CdHgZn2Se4 (R3m) | B1WC | calculated minimum direct band gap: 0.917 eV
ordered In0.5Ga0.5P0.25As0.75 (R3m) | Hartree-Fock | calculated minimum direct band gap: 5.957 eV
CsRbGe2F6 (Pm) | HSE06 hybrid DFT | calculated minimum direct band gap: 4.989 eV
Ba2CN2Br2 (C2/m), (001) in-plane biaxial strain of -1.5%, no out-of-plane cell relaxation | DD-RSH-CAM+SOC | calculated minimum direct band gap: 6.707 eV
La2O3 (R-3) | DFT (PBEsol) | calculated minimum direct band gap: 3.767 eV; vs experiment: La2O3 (C-form, Ia-3): optical gap 5.6 eV (film, onset of strong absorption, UV absorption edge)
ZnSe (Pmmn) | HSE06 hybrid DFT | calculated minimum direct band gap: 2.395 eV; vs experiment: ZnSe (cubic, F-43m): band gap 2.67 eV (300 K)
AuPO4 (I-4), lattice fixed to that of AuAsO4 | HSE06 hybrid DFT | calculated minimum direct band gap: 3.244 eV
rhombohedral BiAlO3 (R3c), (11-20) in-plane biaxial strain of +2.4%, no out-of-plane cell relaxation | r2SCAN meta-GGA | calculated minimum direct band gap: 3.577 eV